r2SCAN+rVV10 predicts that zirconium monochloride (ZrCl) (space group R3̄m) has a ΔE_f of -1.6 eV per atom. In experiments on it, the formation enthalpy is -63 kcal/mol (single crystal, 298.15 K).